Calculations on Li2Cr3SbO8 (space group P4332) with r2SCAN+U (remark: the magnetic order is undecided) yield a total magnetic moment per atom of 0.21 Bohr magnetons per atom.
Calculations on Pt5ZnSi (space group P4/mmm, No. 123) with r2SCAN meta-GGA yield a formation energy of -0.52 eV/atom.
Calculations on RbNaHgCl4 (space group Ama2, No. 40) with r2SCAN+rVV10 yield a cell volume per atom of 29.2 Å3/atom.
Calculations on Rb2CuVS4 (space group Fddd, No. 70) with DFT (PBE) yield a calculated smallest direct band-gap energy Eg,dir of 1.29 eV.
Calculations on ScPdAl (space group Pnma, No. 62) with r2SCAN meta-GGA yield a ρ of 5.62 g/cc, a decomposition energy (negative if stable) of -9 meV/atom, an atomisation energy per atom of 4.80 eV/atom and an electronic DOS g(EF) of 0.45 per eV per atom.
Calculations on RbMgAs (space group P-6m2) with r2SCAN meta-GGA yield a formation energy of -0.68 eV/atom.
Calculations on WMoOBr3Cl4 (space group P1, No. 1) with r2SCAN+rVV10 yield a formation energy of -1.15 eV/atom.
With r2SCAN meta-GGA, we obtain for LiAl2SbO6 (space group R3, No. 146) a cell volume per atom of 9.4 Å3/atom.